First-principles data

- NiAl2O4 (No. 141), platinum on the aluminum site (Pt_Al), substitution level 1/8: r2SCAN meta-GGA N(E) within ~0.4 eV of E_F 0.155 states/eV per atom, degree of spin polarisation around E_F -91.07 %, total spin moment per cell 7 μB, maximum spin magnetic moment on a single atom 1.617 μB
- FeSi(110) surface (No. 221), 13.5 Å thick: rMS-RPBEl (remark: doubtful: it includes the strain energy of another functional's geometry) surface energy per unit area 2.0 J/m²
- ScSbTe3 (No. 62): r2SCAN meta-GGA mean atomic volume 34 Å³/atom
- Ca2LaIn9 (P4/mmm), Sr substituting for Ca, 1 in 4: OFR2 N(E) within ~0.4 eV of E_F 0.517 states/eV per atom
- MgCu5 (No. 12): SG4 N(E) within ~0.2 eV of E_F 0.318 states/eV per atom
- A15 Nb3Ge, iron on the niobium site (Fe_Nb), substitution level 1/24: r2SCAN+rVV10 N(E) within ~0.4 eV of E_F 0.940 states/eV per atom
- CaIn2Ir4Sn4(001) surface (No. 121), 9.6 Å thick: r2SCAN meta-GGA theoretical band-gap energy 0.0 eV
- CoPtZn2 (Fm-3m): PET-OMat-S (machine-learned potential) lowest zone-center optical phonon frequency (negative if imaginary) 147.1 1/cm
- ordered Sr3Al0.5Ga1.5As4 (No. 1): r2SCAN meta-GGA effective mass of electrons 0.36 mₑ
- Cs2SrPb2Se4 (C2/m), (100) surface, 8.3 Å film: r2SCAN+rVV10 theoretical direct band gap 1.880 eV
- Ir3Co (No. 44), gold on the cobalt site (Au_Co), substitution level 1/9: PET-OMat-S (machine-learned potential) substitution energy 1.2 eV
- RhSb(001) surface (No. 62), 9.5 Å thick: vdW-DF3-opt1 (remark: doubtful: it includes the strain energy of another functional's geometry) surface energy per unit area 1.2 J/m²